DFT results

compound & case & functional & remark & decadic logarithm of the reactive sticking coefficient at 300 °C in the absence of blocking by the layer \\
\hline
reaction Rh(cod)(Cp)* → Rh(Cp)* + cod* on Rh(211) precovered with 11.2 H per nm² & 1.78 nm² cell, cod: 1,5-cyclooctadiene & harmonic transition-state theory on rev-vdW-DF2 & this method missed its lab check on clean surfaces' barriers; DFT didn't follow the whole path; may be too fast, as any rise to the separated fragments isn't counted & -0.1 \\
dissociation of adsorbed CH$_{3}$CH$_{2}$I into adsorbed C$_{2}$H$_{5}$ and I on I-precovered Ir(111) (4.8 I atoms per nm²) & lateral cell area: 1.03 nm² & harmonic transition-state theory on RPBE//rev-vdW-DF2 & any barrier to entering the layer is left out; further bonds break past the saddle & -14.2 \\
bond cleavage in SiCl$_{4}$* forming SiCl$_{3}$* + Cl* on Si-terminated tetragonal MoSi$_{2}$(112) after preadsorption of 8.1 Cl atoms nm⁻² & lateral cell area: 1.24 nm² & harmonic transition-state theory on RPBE//rev-vdW-DF2 & the layer has a lower arrangement that the search missed; the saddle has no imaginary mode on a rigid slab; the surface itself rearranges; the layer rearranges into a higher form than its reference, and a lower one may exist; may include a further rebuilding of the surface; the saddle is mainly another motion than the bond's breaking; may be too fast, as any rise to the separated fragments isn't counted & -38.2 \\
reaction AlH3(N(CH3)3)* → AlH2(N(CH3)3)* + H* on Mo(110) precovered with 2.9 (CH3)3CN per nm² & lateral cell area: 1.75 nm² & harmonic transition-state theory on rev-vdW-DF2 & this method missed its lab check on clean surfaces' barriers; may be too fast, as any rise to the separated fragments isn't counted & 0.0 \\
Ru(0001) surface step HCOOH(a) → COOH(a) + H(a) (1.9 MeCp/nm² preadsorbed) & lateral cell area: 1.59 nm² & harmonic transition-state theory on optB88-vdW//rev-vdW-DF2 & the same calculation in rev-vdW-DF2 missed its lab check on clean surfaces' barriers; any barrier to entering the layer is left out & 0.0 \\
Ni(iPr-amd)2* → Ni(CH$_{3}$CH(CH$_{2}$)NC(CH$_{3}$)NCH(CH$_{3}$)CH$_{3}$)(iPr-amd)* + H* on the mixed Al/Ni-terminated NiAl(110) surface bearing 3.0 C$_{2}$H$_{5}$ per nm² & 1.64 nm² cell, iPr-amd: N,N'-diisopropylacetamidinate & harmonic transition-state theory on rev-vdW-DF2 & this method missed its lab check on clean surfaces' barriers; the surface itself rearranges; any barrier to entering the layer is left out; may be too fast, as any rise to the separated fragments isn't counted & -10.8 \\
reaction Ru(dmbd)(CO)3* → Ru(CH3C(CH2)C(CH2)CH2)(CO)3* + H* on Al-terminated RuAl(100) precovered with 1.2 dmbd per nm² & 1.61 nm² cell, dmbd: 2,3-dimethylbutadiene & harmonic transition-state theory on rev-vdW-DF2 & this method missed its lab check on clean surfaces' barriers; the barrier may be far too high, as the path may not begin at the reactant's lowest pose; any barrier to entering the layer is left out; may be too fast, as any rise to the separated fragments isn't counted & -7.5 \\
the reaction SiH2I2* → SiHI2* + H* on Si-terminated MnP-type RhSi(011) (axes b < a < c) precovered with 8.8 Cl per nm² & 1.58 nm² cell & harmonic transition-state theory on r2SCAN+rVV10//rev-vdW-DF2 & the same calculation in rev-vdW-DF2 missed its lab check on clean surfaces' barriers; any barrier to entering the layer is left out; no saddle, and the path may rise further & -3.3 \\